According to MACE-MPA-0 (machine-learned potential), neutral V(O) (site 6 of 6) in Ca4SmB3O10 (Cm, #8) (36-atom cell, from the pure elements) has an E_form of 6.5 eV. According to r²SCAN, Li substituting for V in tetragonal zircon BiVO4 (I41/amd) (12.5% Li) has a net spin magnetisation per cell of 2 μ_B and a highest spin moment of any atom of 0.352 μ_B. At the PBEsol level, Au substituting for Pb in rock-salt PbTe (Fm-3m) (1 in 16) shows a computed widest DOS gap near the Fermi level EF of 0.386 eV and a computed E_LUMO − E_HOMO of 0.000 eV. As measured, undoped PbTe (rock salt, Fm-3m) has a band gap of 0.31 eV (300 K). According to r²SCAN, W(Ta) (site 2 of 2) in TaSi2C3 (Cm, #8) (1 in 6) has a length of lattice vector a of 12.04 angstrom, a unit-cell edge length b of 3.165 angstrom, a lattice parameter c of 7.649 angstrom, an average distance from the impurity site to the 4 nearest atoms of 2.056 angstrom and a relative change in volume per atom of -0.653 %. According to HSE06, Ca5Pt2(001) (C2/c, #15) (7.5 Å film) has a computed band gap of 0.0 eV. At the GAM level, a neutral Te vacancy in Ba2La2CoTe2O12 (R-3) (38-atom cell) (remark: doubtful: the moment doesn't fit the electron count, so bands are partly filled on this k-mesh) shows a net spin magnetisation per cell of 5.072 μ_B and a highest spin moment of any atom of 2.739 μ_B. According to HSE06, Re(Ta) in TaNbO5 (Cc, #9) (1 in 4) has a computed widest DOS gap near the Fermi level EF of 1.564 eV, a computed E_LUMO − E_HOMO of 1.564 eV and a net spin magnetisation per cell of 2 μ_B. According to LDA, Mg4Pd3 (R-3, #148) (remark: doubtful) has a DOS near EF (about ±0.4 eV) of 0.391 states/eV per atom. According to r²SCAN, LaPb(001) (I41/amd, #141) (11.0 Å film) has a nearest-neighbor distance averaged over all atoms of 3.362 angstrom, a distance between the top and bottom atomic planes of the slab of 8.623 angstrom and a shortest interatomic distance of 3.361 angstrom. At the PBEsol level, neutral V(Se) (next to 4 Cu) in ordered Cu2Te0.5Se2.5 (Pmmn, #59) (40-atom cell, from the pure elements) shows an E_form of 1.0 eV. According to PBEsol, YScN2 (Pmmm, #47) has a V/N of 13 Å³/atom. According to PBEsol, La2NiAl4Ge2(101) (I4/mmm, #139) (4.1 Å film) has a DOS near EF (about ±0.2 eV) of 0.918 states/eV per atom. According to EAM (force field), TaWMo(100) (Fmm2, #42) (4.8 Å film) has a surface formation energy of 2.6 J/m^2. According to r²SCAN+rVV10, Al(Pt) (site 1 of 5) in Pt12InSn3 (P4/mmm, #123) (1 in 24) has a DOS near EF (about ±0.4 eV) of 0.266 states/eV per atom. At the LDA level, Sr4Mg4Ga3Sn (Pm) (remark: doubtful: it includes the strain energy of another functional's geometry) shows a formation energy from the elements of -0.4 eV/atom. According to PBEsol, K3H2Cl (P-3m1, #164) has an arithmetic mean of the Voigt and Reuss shear moduli of 9.89 GPa, an E_Hill of 24.33 GPa, a C11 of 26.68 GPa, a C12 of 8.71 GPa, a C13 of 9.39 GPa and a C33 of 26.64 GPa. At the HSE06 level, As(Nb) (12-fold site) in Nb5Se4 (I4/m, #87) (1 in 15) shows an energy of substitution of 1.1 eV. According to PBEsol, Te substituting for S in RhSnS (P-1) (1 in 12) has an energy of substitution of 0.9 eV. According to PBEsol, Cd4ZnS4Te (I-4m2, #119) has a V/N of 25 Å³/atom. According to TASK, K3InF4 (R3m, #160) (remark: doubtful) has an average electron effective mass of 1.82 m₀. According to PBEsol, CoNi2Te2(110) (Ibam, #72) (10.3 Å film) has a work function Φ of 4.4 eV. At the PBEsol level, the (11-20) surface of NiAgCu2In2 (P3m1) (4.4 Å film) shows a surface formation energy of 1.0 J/m^2. At the HSE06 level, Mg2GeSiO6 (P21/c) shows a computed widest DOS gap near the Fermi level EF of 6.173 eV and a computed E_LUMO − E_HOMO of 6.173 eV. According to PBEsol, Cs2Y2S3Te(11-20) (P3m1, #156) (6.2 Å film) has a surface formation energy of 0.6 J/m^2. At the HSE06 level, Pd4P (I41/a, #88) shows a computed band gap of 0.0 eV. At the r²SCAN level, Au3AgSn2 (Cmcm, #63) shows a formation energy from the elements of -0.1 eV/atom. At the r²SCAN level, neutral V(Pd) (site 1 of 2) in Pt12Pd3Ga (P4/mmm, #123) (32-atom cell, from the pure elements) shows an E_form of 0.7 eV. According to SCAN, neutral Y(i) in MgY2S3 (P-3m1, #164) (24-atom cell, from the pure elements) (remark: doubtful: it includes the strain energy of another functional's geometry) has an E_form of 4.6 eV. According to PBEsol, Ti2MoCo2IrSi3 (Pm, #6) has a computed band gap of 0.0 eV. According to r²SCAN+D3(BJ), Cd(Ag) in Au3AgSn3 (R-3, #148) (1 in 4) has a DOS near EF (about ±0.4 eV) of 0.340 states/eV per atom. At the r²SCAN level, SrCu(11-20) (R-3m, #166) (6.4 Å film) shows a DOS near EF (about ±0.2 eV) of 0.580 states/eV per atom. At the vdW-DF3-opt1 level, a (100) slab of Sc2Te (about 8 Å thick, with In for the outermost Sc) shows a work function Φ of 4.2 eV.